a-In–Ga–Zn–O with cation ratio In:Ga:Zn = 1:1:2, random atom, undefected
functional: r2SCAN ΔSCF
remark: not checked against measurements; a learned potential made the glass
core-level O 1s binding-energy shift (relative to its element's mean in the defect-free film, mean over the 3 sites where it's bonded to 1 Ga and 3 Zn): -0.02 eV
core-level O 1s binding-energy shift (relative to its element's mean in the defect-free film, mean over the 5 sites where it's bonded to 2 In, 1 Ga and 1 Zn): -0.01 eV
core-level O 1s binding-energy shift (relative to its element's mean in the defect-free film, mean over the 6 sites where it's bonded to 2 In and 2 Zn): -0.10 eV
core-level O 1s binding-energy shift (relative to its element's mean in the defect-free film, mean over the 3 sites where it's bonded to 3 In and 1 Zn): -0.18 eV
core-level O 1s binding-energy shift (relative to its element's mean in the defect-free film, mean over the 6 sites where it's bonded to 1 In, 1 Ga and 2 Zn): 0.04 eV

amorphous Ta2O5 with 4.7 OH per nm², O atom (in C6H17HfN2O; bonded to H and Hf; accepting 2 H bonds from O) of the adsorbed product of the step O-Hf(NEtMe)3* + H2O → O-Hf(NEtMe)2(OH)* + HNEtMe (earlier: Hf(NEtMe)4 binds at O-H and loses NEtMe as HNEtMe), coverage 0.79 per nm²
functional: HSE06 ΔSCF on r2SCAN+rVV10 geometries
remark: not checked against measurements; one small patch, and a learned potential made the glass; the surface is metastable, as it has a lower form; the product may have lower forms
core-level O 1s binding-energy shift (relative to O bonded to 2 H in gaseous H2O): -3.76 eV

Si(100)-2×1 surface saturated with H–Si–Si–OH dimers, all oriented the same way within a row, O atom (in C4H12O4Ti; bonded to C and Ti; accepting an H bond from O) of reacted Ti(OMe)4 (turned into C4H13O5Ti (with OH from the slab, on Si)), at a coverage of 0.85/nm²
functional: PBEsol ΔSCF on r2SCAN+rVV10 geometries
remark: not checked against measurements; the surface is metastable, as it has a lower form; other products may be lower
core-level O 1s binding-energy shift (relative to O bonded to C and Ti in gaseous Ti(OMe)4): -1.24 eV

Si0.5Ge0.5(100)-(2×1), with one Cl on each dimer atom, O atom (in C4H10AlO; bonded to C and Al) of reacted AlMe2(OiPr) (split into C4H10AlClO (with Cl from the slab, with no bond to the surface) and CH3 (on Ge)), coverage 0.82 per nm²
functional: PBEsol ΔSCF on r2SCAN+rVV10 geometries
remark: not checked against measurements; one random arrangement of the alloy; other products may be lower
core-level O 1s binding-energy shift (relative to O bonded to C and Al in gaseous AlMe2(OiPr)): -0.52 eV

hydroxylated bixbyite Y2O3(111) substrate with 3.1 × 10¹⁴ bridging OH groups/cm², O atom (in C2H3O2; bonded to C, and to 2 Y of the surface) of reacted acetic acid (split into C2H3O2 (on Y) and H (on O)), at a coverage of 0.52/nm²
functional: HSE06 ΔSCF on r2SCAN+rVV10 geometries
remark: not checked against measurements; other products may be lower
core-level O 1s binding-energy shift (relative to O bonded to C in gaseous AcOH): -2.37 eV

amorphous In-Ga oxide (In:Ga = 1:2), O atom (neighbours Ga at 1.79 Å (which has 4 O), Ga at 1.83 Å (4 O), In at 2.08 Å (5 O)), defect-free, quenched sample 7
functional: HSE06 ΔSCF on r2SCAN geometries
remark: not checked against measurements; a learned potential made the glass
core-level O 1s binding-energy shift (relative to its element's mean in the defect-free film): 0.70 eV

a-Al2O3 between platinum (111) contacts, O atom (bonded to 5 Al at 1.97 to 2.13 Å; 4.7 Å into the amorphous Al2O3 from the electrode's outer plane) in a stack
functional: PBEsol ΔSCF on r2SCAN geometries
remark: atoms' shifts narrowly missed their lab check; one small model of the interface; the shift's zero is unsure by a few tenths of an eV
core-level O 1s binding-energy shift (relative to the mean line 3 to 5.5 Å from the metal in the amorphous Al2O3): 0.29 eV
initial-state part of the O 1s shift (relative to the mean line 3 to 5.5 Å from the metal in the amorphous Al2O3): 0.65 eV
final-state (screening) part of the O 1s shift (relative to the mean line 3 to 5.5 Å from the metal in the amorphous Al2O3): -0.36 eV

amorphous In-Ga mixed oxide with a molar In-to-Ga ratio of 2:1, O atom (of a hydroxyl; neighbours In at 2.09 Å (which has 5 O), In at 2.12 Å (6 O); H at 0.981 Å; 0.98 Å from the defect) at an O vacancy holding two H (charge +2; as one H on metal and a hydroxyl; the missing O was bonded to 2 In and 2 Ga; nearest metals Ga at 1.9 Å, In at 2.2 Å, In at 2.3 Å, Ga at 3.3 Å and Ga at 3.5 Å)
functional: LAK ΔSCF on r2SCAN geometries
remark: a learned potential made the glass; without the cell's charged background, about 0.2 eV higher per unit of positive charge
core-level O 1s binding-energy shift (relative to its element's mean in the defect-free film): 1.58 eV

monoclinic ZrO2 in P21/c, Sr on Zr's site next to interstitial H, charge -1, atom: O with 1 H at 0.98 Å, 2 Zr at 2.18 Å, 1 Sr at 2.45 Å and 1 O at 2.55 Å, 1.0 Å from the defect
functional: r2SCAN ΔSCF
remark: such values missed their lab check
core-level O 1s binding-energy shift (relative to the same site in the perfect crystal): 1.50 eV
core-level O 1s binding-energy shift (relative to the mean over O's sites in the perfect crystal): 1.27 eV
initial-state part of the O 1s shift (relative to the same site in the perfect crystal): 0.70 eV
final-state (screening) part of the O 1s shift (relative to the same site in the perfect crystal): 0.80 eV

amorphous In-Ga mixed oxide with a molar In-to-Ga ratio of 1:5, O atom (of a hydroxyl; neighbours Ga at 1.87 Å (which has 5 O), Ga at 2.14 Å (5 O); H at 0.971 Å; 0.97 Å from the defect) at interstitial H (charge -1; as a hydroxyl; nearest metals Ga at 2.3 Å, Ga at 2.8 Å, Ga at 2.8 Å, Ga at 2.8 Å and Ga at 3.2 Å)
functional: HSE06 ΔSCF on r2SCAN geometries
remark: a learned potential made the glass; the structure isn't a minimum in HSE06; metals trap two of the electrons, and in HSE06 such forms are almost never as stable as charge +1; without the cell's charged background, about 0.2 eV higher per unit of positive charge
core-level O 1s binding-energy shift (relative to its element's mean in the defect-free film): 1.03 eV

monoclinic HfO2, Sr substituting for Hf adjacent to Zr substituting for Hf, charge -2, atom: O with 1 Zr at 1.94 Å, 1 Hf at 2.04 Å and 1 Sr at 2.29 Å, 1.9 Å from the defect
functional: HSE06 ΔSCF on r2SCAN geometries
remark: such values missed their lab check
core-level O 1s binding-energy shift (relative to the same site in the perfect crystal): -1.04 eV
core-level O 1s binding-energy shift (relative to the mean over O's sites in the perfect crystal): -1.30 eV

HfO2 on Si(001) with an interfacial SiO2 layer, O atom (bonded to 1 Si at 1.56 Å and 1 Hf at 2.00 Å with an angle of 126°; 4.0 Å from the defect's centre; 0.1 Å into the amorphous HfO2 from the SiO2/HfO2 interface nearest the channel's upper face) at an O vacancy (charge 0; 3.5 Å into the amorphous HfO2 from the SiO2/HfO2 interface nearest the channel's upper face) in a stack
functional: PBEsol ΔSCF on HSE06 geometries
remark: atoms' shifts narrowly missed their lab check; one small model of the interface
core-level O 1s binding-energy shift (relative to the same atom without the defect): -0.02 eV
initial-state part of the O 1s shift (relative to the same atom without the defect): 0.00 eV
final-state (screening) part of the O 1s shift (relative to the same atom without the defect): -0.02 eV

a-InGaZnO4 obtained at a quenching rate of 3 K ps⁻¹, O atom (of a hydroxyl; neighbours Ga at 1.94 Å (which has 5 O), In at 2.29 Å (6 O), In at 2.62 Å (6 O); H at 0.972 Å; 0.97 Å from the defect) at interstitial H (charge +1; as a hydroxyl; nearest metals Ga at 2.5 Å, In at 2.7 Å, Ga at 2.9 Å, In at 3.1 Å and Zn at 3.1 Å)
functional: LAK ΔSCF on r2SCAN geometries
remark: a learned potential made the glass; without the cell's charged background, about 0.2 eV higher per unit of positive charge
core-level O 1s binding-energy shift (relative to its element's mean in the defect-free film): 1.52 eV

amorphous Ga-Zn mixed oxide with a molar Ga-to-Zn ratio of 2:1, O atom (neighbours Ga at 1.83 Å (which has 5 O), Ga at 1.92 Å (4 O), Zn at 1.99 Å (5 O); 2.48 Å from the defect) at interstitial H (charge -1; as H on metal; nearest metals Ga at 1.7 Å, Ga at 1.8 Å, Zn at 2.7 Å, Zn at 3.0 Å and Ga at 3.1 Å)
functional: HSE06 ΔSCF on r2SCAN geometries
remark: not checked against measurements; a learned potential made the glass; usually not the lowest form at this charge; without the cell's charged background, about 0.2 eV higher per unit of positive charge
core-level O 1s binding-energy shift (relative to its element's mean in the defect-free film): -0.84 eV

amorphous In-Ga-Zn oxide (In:Ga:Zn = 1:1:4), O atom (neighbours Zn at 1.97 Å (which has 3 O), Ga at 1.97 Å (5 O), Zn at 2.03 Å (4 O), In at 2.19 Å (6 O); 2.66 Å from the defect) at an O vacancy with one H 3.4 Å away (charge -1; as H on metal; the missing O was bonded to 1 Ga and 2 Zn; the metals nearest to the vacant site are Zn at 1.6 Å, Zn at 1.7 Å, Zn at 2.1 Å, Zn at 2.2 Å and Zn at 3.3 Å)
functional: LAK ΔSCF on r2SCAN geometries
remark: not checked against measurements; a learned potential made the glass; it may ionize in a larger cell; metals trap two of the electrons, and in HSE06 such forms are almost never as stable as charge +1; includes a lasting rearrangement of the glass; without the cell's charged background, about 0.2 eV higher per unit of positive charge
core-level O 1s binding-energy shift (relative to its element's mean in the defect-free film): -0.23 eV

Al2O3 on InGa3Zn2O8 (both amorphous), O atom (bonded to 1 S at 1.50 Å and 1 Zn at 2.04 Å with an angle of 128°; bonded to the added S; 1.5 Å into the amorphous InGa3Zn2O8 from the interface) at an O vacancy with added S (charge +6; 0.3 Å into the amorphous InGa3Zn2O8 from the interface) in a stack
functional: PBEsol ΔSCF on HSE06 geometries
remark: atoms' shifts narrowly missed their lab check; one small model of the interface; includes a wider rearrangement of the stack; an unsure alignment; atoms move off their sites; the passivant doesn't stay bonded at the defect
core-level O 1s binding-energy shift (relative to the same atom without the defect): 2.50 eV
initial-state part of the O 1s shift (relative to the same atom without the defect): 2.26 eV
final-state (screening) part of the O 1s shift (relative to the same atom without the defect): 0.24 eV

amorphous HfO2 on amorphous Al2O3, O atom (bonded to 3 Al at 1.76 to 1.95 Å; 3.8 Å from the defect's centre; 5.6 Å into the amorphous Al2O3 from the interface) at interstitial H (charge +1; 4.9 Å into the amorphous Al2O3 from the interface) in a stack
functional: HSE06 ΔSCF
remark: atoms' shifts narrowly missed their lab check; one small model of the interface
core-level O 1s binding-energy shift (relative to the same atom without the defect): 1.50 eV

a-In–Ga–Zn–O with cation ratio In:Ga:Zn = 2:1:2, O atom (neighbours Ga at 1.91 Å (which has 4 O), In at 2.20 Å (5 O), In at 2.30 Å (6 O), In at 2.50 Å (6 O); 2.46 Å from the defect) at an O vacancy holding one H (charge +1; as H on metal; the missing O was bonded to 2 In and 1 Ga; nearest metals In at 2.0 Å, Ga at 2.0 Å, In at 2.1 Å, Ga at 3.2 Å and Zn at 3.6 Å)
functional: r2SCAN ΔSCF
remark: not checked against measurements; a learned potential made the glass; includes a lasting rearrangement of the glass; without the cell's charged background, about 0.2 eV higher per unit of positive charge
core-level O 1s binding-energy shift (relative to its element's mean in the defect-free film): -0.07 eV

a-In–Ga–Zn–O with cation ratio In:Ga:Zn = 4:1:1, O atom (neighbours Zn at 1.89 Å (which has 3 O), Ga at 1.94 Å (5 O), Zn at 2.09 Å (4 O), In at 2.17 Å (6 O); 2.84 Å from the defect) at an O vacancy holding one H (charge +1; as H on metal; the missing O was bonded to 3 In and 1 Zn; nearest metals In at 2.2 Å, In at 2.3 Å, Zn at 2.5 Å, In at 2.6 Å and Ga at 3.3 Å)
functional: HSE06 ΔSCF on r2SCAN geometries
remark: not checked against measurements; a learned potential made the glass; without the cell's charged background, about 0.2 eV higher per unit of positive charge
core-level O 1s binding-energy shift (relative to its element's mean in the defect-free film): 0.58 eV

SiO2 film on the Si(111) substrate in model 2, O atom (bonded to 2 Si at 1.61 to 1.66 Å with an angle of 140°; 3.7 Å from the defect's centre; at the interface) at a Si dangling bond (backed by three Si, a centre of the Pb family) (charge -1; 1.2 Å into the Si from the interface) in a stack
functional: PBEsol ΔSCF on HSE06 geometries
remark: atoms' shifts narrowly missed their lab check; one small model of the interface
core-level O 1s binding-energy shift (relative to the same atom without the defect): -0.37 eV
initial-state part of the O 1s shift (relative to the same atom without the defect): -0.36 eV
final-state (screening) part of the O 1s shift (relative to the same atom without the defect): -0.01 eV

amorphous Si3N4 slab terminated by NH2 (4.3 nm⁻²) and NH (4.3 nm⁻²), O atom (in C11H20O2; bonded to C, and to Si of the surface; accepting an H bond from O) of reacted 2,2,6,6-tetramethyl-3,5-heptanedione (enol) (inserted into a surface Si-N bond), at a coverage of 0.43/nm²
functional: HSE06 ΔSCF on r2SCAN+rVV10 geometries
remark: not checked against measurements; one small patch, and a learned potential made the glass; the surface is metastable, as it has a lower form; other products may be lower
core-level O 1s binding-energy shift (relative to O bonded to C in gaseous Hthd): -1.31 eV

O(2×2)/Ru(0001) surface with hcp-site O at 1/4 ML coverage, O atom (in C13H17HfO; bonded to C and Hf) of reacted Hf(MeCp)2Me(OMe) (split into C13H17HfO (on O) and CH3 (on Ru)), at a coverage of 0.57/nm²
functional: r2SCAN ΔSCF on r2SCAN+rVV10 geometries
remark: not checked against measurements; other products may be lower
core-level O 1s binding-energy shift (relative to O bonded to C and Hf in gaseous Hf(MeCp)2Me(OMe), after adding the adsorbate-free surface's work function): -0.28 eV
initial-state part of the O 1s shift (relative to O bonded to C and Hf in gaseous Hf(MeCp)2Me(OMe), after adding the adsorbate-free surface's work function): 1.53 eV
final-state (screening) part of the O 1s shift (relative to O bonded to C and Hf in gaseous Hf(MeCp)2Me(OMe), after adding the adsorbate-free surface's work function): -1.81 eV

bare (1-102) surface of α-Al2O3, O atom (bonded to H and C, and to Al of the surface; donating an H bond to O) of intact adsorbed EtOH, at a coverage of 0.82/nm²
functional: HSE06 ΔSCF on r2SCAN+rVV10 geometries
remark: not checked against measurements
core-level O 1s binding-energy shift (relative to O bonded to H and C in gaseous EtOH): -0.16 eV

SiO2 on the polar planes of Al0.25Ga0.75N, O atom (bonded to 1 Si at 1.60 Å and 1 Ga at 1.81 Å with an angle of 120°; 3.1 Å from the defect's centre; 1.0 Å into the amorphous SiO2 from the interface at the metal face (0001) of Al0.25Ga0.75N) at a Ga dangling bond (backed by three N) (charge -1; 0.2 Å into the Al0.25Ga0.75N from the interface at the metal face (0001) of Al0.25Ga0.75N) in a stack
functional: PBEsol ΔSCF on HSE06 geometries
remark: atoms' shifts narrowly missed their lab check; one small model of the interface
core-level O 1s binding-energy shift (relative to the same atom without the defect): -0.51 eV
initial-state part of the O 1s shift (relative to the same atom without the defect): -0.40 eV
final-state (screening) part of the O 1s shift (relative to the same atom without the defect): -0.11 eV

ZrO2 on Al2O3 (both amorphous), O atom (bonded to 1 Al at 1.82 Å and 2 Zr at 2.09 to 2.11 Å; 0.2 Å from the defect's centre; at the interface) at an O vacancy (charge +1; spin moment 1 μB; 0.1 Å into the amorphous Al2O3 from the interface) in a stack
functional: PBEsol ΔSCF on HSE06 geometries
remark: atoms' shifts narrowly missed their lab check; one small model of the interface; the mean of any spin-split line; atoms move off their sites; the defect has rebonded away from its first site
core-level O 1s binding-energy shift (relative to the same atom without the defect): 1.23 eV

amorphous Ga-Zn mixed oxide with a molar Ga-to-Zn ratio of 1:5, O atom (neighbours Ga at 1.88 Å (which has 4 O), Zn at 1.94 Å (4 O), Zn at 2.00 Å (4 O), Zn at 2.01 Å (4 O)), melt-quench model no. 7, without defects
functional: r2SCAN ΔSCF
remark: not checked against measurements; a learned potential made the glass
core-level O 1s binding-energy shift (relative to its element's mean in the defect-free film): 0.63 eV

monoclinic Ga2O3, Ni substituting for Ga, charge +1, on the Ga site with 6 O at 1.94 to 2.07 Å, atom: O with 2 Ga at 1.88 to 1.99 Å and 1 Ni at 1.89 Å, 1.9 Å from the defect
functional: r2SCAN ΔSCF
remark: such values missed their lab check; less sure, as charge may have moved towards the hole
core-level O 1s binding-energy shift (relative to the same site in the perfect crystal): 0.41 eV
core-level O 1s binding-energy shift (relative to the mean over O's sites in the perfect crystal): 0.19 eV
final-state (screening) part of the O 1s shift (relative to the same site in the perfect crystal): -0.71 eV

α-cristobalite SiO2 (101) with silanol number α_OH = 4.9 nm⁻² (single silanols), O atom (in C3H9O4Si; bonded to O and C) of the adsorbed product of the step O-SiHMe(OEt)* + O3 → O-SiH(OEt)(OOOMe)* (earlier: SiHMe(OEt)2 binds at O-H and loses OEt as EtOH), at a coverage of 0.61/nm²
functional: r2SCAN ΔSCF on r2SCAN+rVV10 geometries
remark: not checked against measurements; the product may have lower forms; less sure, as electrons probably drifted into a level that the hole pulls down
core-level O 1s binding-energy shift (relative to O bonded to O in gaseous O3): -2.11 eV
final-state (screening) part of the O 1s shift (relative to O bonded to O in gaseous O3): -1.36 eV

Al2O3 on In3GaZn2O8 (both amorphous), O atom (bonded to 1 Ga at 1.84 Å, 1 Zn at 1.96 Å and 1 In at 2.05 Å; 1.5 Å from the defect's centre; 5.9 Å into the amorphous In3GaZn2O8 from the interface) at an O vacancy (charge 0; 6.8 Å into the amorphous In3GaZn2O8 from the interface) in a stack
functional: PBEsol ΔSCF on HSE06 geometries
remark: atoms' shifts narrowly missed their lab check; one small model of the interface; includes a wider rearrangement of the stack; atoms move off their sites
core-level O 1s binding-energy shift (relative to the mean line inside the amorphous In3GaZn2O8 without the defect): 0.00 eV
initial-state part of the O 1s shift (relative to the mean line inside the amorphous In3GaZn2O8 without the defect): -0.07 eV
final-state (screening) part of the O 1s shift (relative to the mean line inside the amorphous In3GaZn2O8 without the defect): 0.07 eV

(0001) face of hexagonal-phase La2O3 after hydroxylation, with OH at an areal density of 10.0 nm⁻², surface O atom (bonded to 2 H and 2 La; donating an H bond to O; 0.2 Å above the adsorbate-free surface's top heavy atom) beside reacted B2H6 (rearranged), at a coverage of 0.83/nm²
functional: r2SCAN ΔSCF on r2SCAN+rVV10 geometries
remark: its lab check passed, but had no case like this; one of several forms of this termination; the surface is metastable, as it has a lower form; the substrate's O line converged slowly; other products may be lower; a little less sure, as it converged slowly
core-level O 1s binding-energy shift (relative to the substrate's own line): 4.30 eV
final-state (screening) part of the O 1s shift (relative to the substrate's own line): 1.97 eV

HfO2 on InGaZnO4 (both amorphous), O atom (bonded to 4 Hf at 2.11 to 2.36 Å; 2.7 Å from the defect's centre; 3.4 Å into the amorphous HfO2 from the interface) at an O vacancy (charge +2; 1.9 Å into the amorphous HfO2 from the interface) in a stack
functional: r2SCAN ΔSCF on HSE06 geometries
remark: atoms' shifts narrowly missed their lab check; one small model of the interface; includes a wider rearrangement of the stack; atoms move off their sites; the defect has rebonded away from its first site
core-level O 1s binding-energy shift (relative to the same atom without the defect): 0.50 eV

amorphous In-Zn mixed oxide with a molar In-to-Zn ratio of 1:2, O atom (neighbours Zn at 1.97 Å (which has 4 O), Zn at 1.99 Å (4 O), Zn at 2.09 Å (4 O), In at 2.16 Å (5 O)), melt-quench model no. 4, without defects
functional: LAK ΔSCF on r2SCAN geometries
remark: not checked against measurements; a learned potential made the glass
core-level O 1s binding-energy shift (relative to its element's mean in the defect-free film): 0.15 eV